Computed values

Formula & System & Method & Remark & Highest optical phonon frequency at Γ [cm⁻¹] \\
\hline
α-VIr & +2.4% axial strain in the [010] direction & PET-OMat-S (machine-learned potential) & without LO-TO splitting & 297 \\